DFT results

According to r2SCAN, La3YSn12 (P4/mmm) has an interband ε_2 at 3 eV of 12 and an interband ε_2 at 5 eV of 6.7. According to r2SCAN, intermetallic BaCaPd2In2 (#164) has an interband ε_2 at 0.5 eV of 46, an interband ε_2 at 0.75 eV of 36, an interband ε_2 at 1 eV of 26, an interband ε_2 at 1.25 eV of 17, an interband ε_2 at 1.5 eV of 18 and an interband ε_2 at 2 eV of 11. At the r2SCAN level, calcium manganese rhodium silicide (CaMnRhSi2) (#119) shows an interband ε_2 at 0.5 eV of 38, an interband ε_2 at 0.75 eV of 32, an interband ε_2 at 1 eV of 20, an interband ε_2 at 1.25 eV of 19, an interband ε_2 at 1.5 eV of 19 and an interband ε_2 at 2 eV of 17. According to r2SCAN, calcium copper zinc silicide (Ca3Cu2Zn2Si4) (#71) has an interband ε_2 at 3 eV of 15 and an interband ε_2 at 5 eV of 7.9. At the r2SCAN+rVV10 level, Cs3Ag2Br7 (I4/mmm) shows an interband ε_2 at 0.5 eV of 7.0, an interband ε_2 at 0.75 eV of 8.1, an interband ε_2 at 1 eV of 5.4, an interband ε_2 at 1.25 eV of 5.1, an interband ε_2 at 1.5 eV of 2.1 and an interband ε_2 at 2 eV of 1.2. At the r2SCAN level, rhodium palladium silicide (RhPd3Si4) (#6) shows an interband ε_2 at 0.5 eV of 41, an interband ε_2 at 0.75 eV of 15, an interband ε_2 at 1 eV of 9.6, an interband ε_2 at 1.25 eV of 12, an interband ε_2 at 1.5 eV of 14 and an interband ε_2 at 2 eV of 16. According to r2SCAN, intermetallic La6Mg22Al (#225) has an interband ε_2 at 0.5 eV of 77, an interband ε_2 at 0.75 eV of 70, an interband ε_2 at 1 eV of 54, an interband ε_2 at 1.25 eV of 48, an interband ε_2 at 1.5 eV of 40 and an interband ε_2 at 2 eV of 17. At the r2SCAN level, hafnium tantalum phosphide (HfTa2P) (#63) shows an interband ε_2 at 3 eV of 16 and an interband ε_2 at 5 eV of 11. At the r2SCAN level, intermetallic Y2PdPt4Ga3 (#115) shows an interband ε_2 at 0.5 eV of 94, an interband ε_2 at 0.75 eV of 50, an interband ε_2 at 1 eV of 37, an interband ε_2 at 1.25 eV of 25, an interband ε_2 at 1.5 eV of 21 and an interband ε_2 at 2 eV of 15. At the r2SCAN level, intermetallic HfZr4 (#74) shows an interband ε_2 at 0.5 eV of 80, an interband ε_2 at 0.75 eV of 57, an interband ε_2 at 1 eV of 36, an interband ε_2 at 1.25 eV of 31, an interband ε_2 at 1.5 eV of 30 and an interband ε_2 at 2 eV of 23. At the r2SCAN level, intermetallic La7Mg (#225) shows an interband ε_2 at 3 eV of 7.1 and an interband ε_2 at 5 eV of 3.2. At the r2SCAN level, intermetallic Fe4Co (#166) shows an interband ε_2 at 0.5 eV of 34, an interband ε_2 at 0.75 eV of 28, an interband ε_2 at 1 eV of 28, an interband ε_2 at 1.25 eV of 25, an interband ε_2 at 1.5 eV of 23 and an interband ε_2 at 2 eV of 19. At the r2SCAN level, LiZrPd (P4/nmm) shows an interband ε_2 at 0.5 eV of 49, an interband ε_2 at 0.75 eV of 44, an interband ε_2 at 1 eV of 38, an interband ε_2 at 1.25 eV of 25, an interband ε_2 at 1.5 eV of 26 and an interband ε_2 at 2 eV of 19. At the r2SCAN level, hafnium palladium antimonide (Hf2PdSb) (#11) shows an interband ε_2 at 0.5 eV of 62, an interband ε_2 at 0.75 eV of 47, an interband ε_2 at 1 eV of 29, an interband ε_2 at 1.25 eV of 18, an interband ε_2 at 1.5 eV of 14 and an interband ε_2 at 2 eV of 15. At the r2SCAN+rVV10 level, calcium bismuth sulfide (Ca2BiS) (#166) shows an interband ε_2 at 0.5 eV of 0.06, an interband ε_2 at 0.75 eV of 0.91, an interband ε_2 at 1 eV of 5.8, an interband ε_2 at 1.25 eV of 6.7, an interband ε_2 at 1.5 eV of 7.0 and an interband ε_2 at 2 eV of 2.3. According to r2SCAN, BaMgGa2Al (I-4m2) has an interband ε_2 at 3 eV of 16 and an interband ε_2 at 5 eV of 5.3. According to r2SCAN, Ba2PdCu3 (Fmmm) has an interband ε_2 at 0.5 eV of 14, an interband ε_2 at 0.75 eV of 16, an interband ε_2 at 1 eV of 21, an interband ε_2 at 1.25 eV of 20, an interband ε_2 at 1.5 eV of 15 and an interband ε_2 at 2 eV of 12. According to r2SCAN, Pd6SiAs2 (#189) has an interband ε_2 at 0.5 eV of 46, an interband ε_2 at 0.75 eV of 33, an interband ε_2 at 1 eV of 34, an interband ε_2 at 1.25 eV of 28, an interband ε_2 at 1.5 eV of 29 and an interband ε_2 at 2 eV of 26. According to r2SCAN, YCuSn (P63/mmc) has an interband ε_2 at 0.5 eV of 10, an interband ε_2 at 0.75 eV of 24, an interband ε_2 at 1 eV of 51, an interband ε_2 at 1.25 eV of 26, an interband ε_2 at 1.5 eV of 24 and an interband ε_2 at 2 eV of 14. At the r2SCAN level, intermetallic YZn3 (#62) shows an interband ε_2 at 0.5 eV of 57, an interband ε_2 at 0.75 eV of 41, an interband ε_2 at 1 eV of 40, an interband ε_2 at 1.25 eV of 34, an interband ε_2 at 1.5 eV of 26 and an interband ε_2 at 2 eV of 20. At the r2SCAN level, Hf2TiAgC (P4/mmm) shows an interband ε_2 at 3 eV of 14 and an interband ε_2 at 5 eV of 8.6. At the r2SCAN level, platinum tin antimonide (Pt6SnSb) (#123) shows an interband ε_2 at 0.5 eV of 29, an interband ε_2 at 0.75 eV of 18, an interband ε_2 at 1 eV of 16, an interband ε_2 at 1.25 eV of 14, an interband ε_2 at 1.5 eV of 10 and an interband ε_2 at 2 eV of 32. At the r2SCAN level, strontium palladium zinc nitride (Sr2PdZnN) (#11) shows an interband ε_2 at 0.5 eV of 9.0, an interband ε_2 at 0.75 eV of 5.8, an interband ε_2 at 1 eV of 5.8, an interband ε_2 at 1.25 eV of 2.7, an interband ε_2 at 1.5 eV of 3.2 and an interband ε_2 at 2 eV of 9.0. According to r2SCAN, intermetallic MgTi2Pt2 (#127) has an interband ε_2 at 0.5 eV of 76, an interband ε_2 at 0.75 eV of 52, an interband ε_2 at 1 eV of 34, an interband ε_2 at 1.25 eV of 31, an interband ε_2 at 1.5 eV of 29 and an interband ε_2 at 2 eV of 22.